First-principles data

PBEsol on r2SCAN geometries gives the recoil ejection of F from the surface of amorphous InGaZnO4 loaded with 6.0 nm⁻² HF, starting from the bare surface (kick along the outward normal to the F atom, which has 1 F-Zn and 1 F-In bonds to the surface and lies 0.38 Å below the highest atom, 1.16 nm² cell at 0 K) (remark: not checked against measurements; a learned potential made the glass) a rigid dissociation energy for loss of neutral F (no atoms relaxed) of 5.74 eV. ωB97M-V/SMD//B3LYP-D4 gives the hydrolytic breaking of the Si-Si bond by aqueous acid (H3O⁺) in silicon modeled as the cluster SiHF2-SiH3 (3 further explicit waters, etchant at 1 mol/L, associative path) (remark: this method missed its lab check; the change with temperature is unreliable; probably too high, as the hydronium must stay beside the bond) a ΔG‡ at 80 °C (maximum rise in G from the reactants or any prior minimum) of 162.3 kJ/mol, a log10(k_Eyring/s⁻¹) per bond at 80 °C with 1 mol/L etchant of -11.1, a ΔG‡ at 160 °C (maximum rise in G from the reactants or any prior minimum) of 179.0 kJ/mol and a log10(k_Eyring/s⁻¹) per bond at 160 °C with 1 mol/L etchant of -8.6.